DFT results

Compound; System; Method; Remark; Initial-state O 1s binding-energy shift (relative to its element's mean in the defect-free film) [eV]; Initial-state O 1s binding-energy shift (relative to the same atom without the defect) [eV]
a-InGaZnO4 at a low density of 5.24 g/cm³; "O atom (bonded to 2 In, 1 Ga and 1 Zn; 3.90 Å from the defect) at interstitial H (charge -1; as a hydroxyl; nearest metals Ga at 2.3 Å, Zn at 2.6 Å, Ga at 2.7 Å, Ga at 3.0 Å and In at 3.6 Å)"; r²SCAN; "not checked against measurements; a learned potential made the glass; metals trap two of the electrons, and in HSE06 such forms are almost never as stable as charge +1; without the cell's charged background, about 0.2 eV higher per unit of positive charge; with the core hole its sign may differ"; -0.18; 0.07